We ran HISS on Sn on Ga's site next to a vacancy of Ga in wurtzite GaN (P63mc) (net spin 3 μB at charge +1 and 2 μB at charge 0) (remark: the spin is unsure; this method missed its lab check) and found that its (0/+1) defect level above the top of the valence band is 1.34 eV and its (0/+1) defect level below the bottom of the conduction band is 2.72 eV.

We ran ωB97M-V/SMD//B3LYP-D4 on the oxidation of the Ge–Ge bond in the germanium cluster model GeH₂F–GeH₃ by peracetic acid in aqueous solution (3 further explicit waters, etchant at 1 mol/L, multistep oxidation) (remark: this method missed its lab check) and found that its reactant complex (RC) electronic energy relative to infinitely separated reactants is -33.4 kJ mol⁻¹, its electronic energy of the first transition structure (Ge–O formation accompanied by 2 H transfers) measured from the reactants at infinite separation is 5.0 kJ mol⁻¹, its relative electronic energy of the adduct intermediate (separated reactants set to zero) is 0.3 kJ mol⁻¹ and its relative electronic energy of the product complex (separated reactants set to zero) is -414.0 kJ mol⁻¹.

When the vapor-phase conversion of MoO₂I₂ and BH₃ into MoH(O)₂I and BH₂I by exchange of ligands is calculated with PBE0-D3(BJ)//ωB97X-D3(BJ) (remark: not checked against measurements), the ΔH_rxn at 298 K is 59.1 kJ mol⁻¹.

We ran rev-vdW-DF2//r2SCAN+rVV10 on the clean Mo(100) surface after uptake of 5.1 S atoms/nm² (0.79 nm² cell) (remark: r2SCAN+rVV10 missed its lab check on level shifts; r2SCAN+rVV10's magnetism here may be an artefact) and found that its work function is 4.25 eV and its ΔΦ relative to the unmodified surface is -0.11 eV.

When the gas-phase reaction SiF2(CH3)2 → SiF2CH2 + CH4 is calculated with rev-vdW-DF2//PBE0-D3(BJ) (remark: the same calculation in ωB97M-V missed its lab check on main-group barriers), the transition-state enthalpy relative to reactants at 298 K, one step is 354.4 kJ mol⁻¹.

When In2O3 (Ia-3) with La on 3.12% of the In sites (9.5×10²⁰ cm⁻³) (periodic array of neutral dopants, site beside 6 O, at the undoped r2SCAN lattice, site symmetry 2, no spin-orbit coupling) is calculated with HSE06 on r2SCAN geometries (remark: this method missed its lab check; another form is close in energy, and other methods may prefer it), the calculated doped-minus-undoped band gap difference using the host-like band edges is 0.134 eV.

We ran HSE06 (relaxed in HSE06) on substitutional Cl at the O site in a-InGaZnO with In:Ga:Zn = 2:1:1 (at an O site originally bonded to Ga at 1.86 Å, Ga at 1.88 Å, Zn at 2.10 Å, In at 2.14 Å) (remark: a learned potential made the glass; not checked against measurements; one site in one model) and found that its reaction energy Er for occupying the vacant O site from ½Cl₂ (charge state going from 0 to +1, electron chemical potential at the CBM, negative if downhill) is -1.33 eV and its reaction energy Er for occupying the vacant O site from ½Cl₂ (charge state going from +2 to +1, electron chemical potential at the CBM, negative if downhill) is -1.58 eV.

We ran DFT-HSE06 on the Σ37 (610)[001] symmetric tilt grain boundary in diamond-cubic Si (remark: not checked against measurements) and found that its work of separation (W_sep) is 2.39 J m⁻².

We ran DFT (LDA) on Hf₀.₅Zr₀.₅O₂ in the tetragonal P42/nmc phase with 6.25% tin substitution on the cation sublattice (stress-free, one quasi-random Hf15Zr15Sn2O64 cell) (remark: the same calculation in r2SCAN+rVV10 missed its lab check) and found that its energy relative to the polar orthorhombic Pca2_1 phase is 37.1 meV per formula unit.

When the reaction Cl* + H* → HCl(g) (recombinative desorption) at neighbouring atoms of two dimers in one row (Si-Cl and Si-H) on otherwise clean Si(001)-2×1 with one C atom at the other end of the first atom's dimer (2.36 nm² cell) is calculated with rev-vdW-DF2//r2SCAN+rVV10 (remark: r2SCAN+rVV10 missed its lab check on barriers; no saddle was found), the energy barrier measured from the start of the path is 2.28 eV and the overall reaction barrier, maximum energy rise from any state to a subsequent state, including product desorption is 2.32 eV.

When the reaction cyclo[C(CHC)CHCHCHCH]* → CHCHC(CHC)CHCH* on Co(0001) is calculated with optB88-vdW//rev-vdW-DF2 (remark: the same calculation in rev-vdW-DF2 missed its lab check), the reaction barrier measured from the adsorbed reactant is 0.94 eV.

When an In atom (bonded to 6 O; 3.48 Å from the defect) at interstitial H (charge -1; as a hydroxyl; nearest metals In at 2.6 Å, In at 2.6 Å, Zn at 2.7 Å, In at 2.7 Å and In at 2.9 Å) in amorphous In-Zn-O with In:Zn = 1:1 is calculated with LAK on r2SCAN geometries (remark: such values missed their lab check, which had only other elements; a learned potential made the glass; it may ionize in a larger cell; metals trap two of the electrons, and in HSE06 such forms are almost never as stable as charge +1), the C_Q(¹¹⁵In) is 173 MHz.

When the recoil ejection of Al from the surface of pristine (110) facet of NiAl (kick along the outward normal to the Al atom, which has 6 Al-Ni and 4 Al-Al bonds to the surface and is outermost, 0.92 nm² cell at 0 K, one trajectory after a recoil of 6.623 eV) is calculated with r2SCAN molecular dynamics, the potential energy gained by the system at time 72.89 fs is 5.29 eV and the potential energy gained by the system at time 87.97 fs is 5.63 eV.

We ran rev-vdW-DF2 on BO adsorbed on Ru/Si-terminated CsCl-type RuSi(110) and found that its shortest B–Ru bond length between adsorbate and surface is 2.04 Å and its B-O bond length of the adsorbed species is 1.25 Å.

We ran PBEsol ΔSCF on r2SCAN+rVV10 geometries on a surface Hf atom (bonded to 6 O, and to O of the adsorbate; 1.1 Å below the adsorbate-free surface's top heavy atom) beside reacted acetic acid (split into C2H3O2 (on Hf) and H (on O)) on hydroxylated monoclinic HfO2(001), with 7.6 bridging OH per nm² (coverage 0.95 per nm²) (remark: its lab check passed, but had no case like this; other products may be lower; less sure for a transition metal in a compound) and found that its Hf 4f7/2 binding energy shift relative to the substrate peak is 0.35 eV.

We ran PBEsol ΔSCF on r2SCAN+rVV10 geometries on an O atom (in C10H10Co2O4; bonded to C; O-C 1.15 Å; one of 2 alike) of reacted dicobalt hexacarbonyl tert-butylacetylene (split into C10H10Co2O4 (on Ir), CO (on Ir and O) and CO2 (with O from the slab, with no bond to the surface)) on p(2×2)-O/Ir(111) (0.25 ML, fcc hollow) (coverage 0.98 per nm²) (remark: not checked against measurements; other products may be lower) and found that its core-level O 1s binding-energy shift (relative to O bonded to C in gaseous CCTBA, after adding the adsorbate-free surface's work function) is -1.80 eV.